At the r2SCAN meta-GGA level, Bi2(SO4)3 in C2/c shows a m_e* (10° from [001]) of 1.2 m_0, an electron effective mass along [010] of 1.4 m_0 and an electron effective mass at 10° from the normal to the bc plane of 8.4 m_0.

According to r2SCAN shifted to the HSE06 gap, BaPtF6 in R-3m has a photon energy hν at the 1 per micron onset of direct absorption of 5.02 eV, a calculated onset–gap separation (E_onset − E_gap) of 0.22 eV, a photon energy hν at the 10 per micron onset of direct absorption of 7.16 eV, an α at 589 nm (direct transitions only) of 0.00 per μm and a theoretical maximum power conversion efficiency of a 0.5 μm thick solar cell from direct absorption of 0.0 %.

At the r2SCAN meta-GGA level, B4Ca2Fe5 in Fmmm, no. 69 shows an ε″ (interband, 3 eV) of 12 and an ε″ (interband, 5 eV) of 6.5.

According to r2SCAN meta-GGA, Ca3NbAs3O in Pnma has a mean Bader charge on calcium atoms of 1.49 e, a mean Bader charge on niobium atoms of 1.63 e, a mean Bader charge on arsenic atoms of -1.59 e and a mean Bader charge on oxygen atoms of -1.33 e.

According to r2SCAN+rVV10, LiI·H2O in Pmma, no. 51 has a V_zz(Li) of -0.22 ×10²¹ V/m², an electric field gradient asymmetry η at the lithium nucleus of 0.02, a magnitude of e²qQ/h at the Li site of 0.216 MHz, a max. NQR freq. (Li) of 0.108 MHz, a V_zz(O) of -14.0 ×10²¹ V/m² and an electric field gradient asymmetry η at the oxygen nucleus of 0.76.

At the r2SCAN meta-GGA level, Al2Rh4ScZn in P4/mmm, no. 123 shows a shortest Rh–Al bond length of 2.60 Å, a shortest Rh–Zn bond length of 2.60 Å and a shortest Sc–Rh bond length of 2.66 Å.

According to r2SCAN+rVV10, Rb2CeAcTe4 in P2/m has a volume of 41.4 Å³ per atom.

At the r2SCAN+rVV10 level, GeS4Sr2 in Pnma, no. 62 shows a V_zz(Ge) of 2.10 ×10²¹ V/m², an electric field gradient asymmetry η at the germanium nucleus of 0.91, a magnitude of e²qQ/h at the Ge site of 9.96 MHz and a max. NQR freq. (Ge) of 1.54 MHz.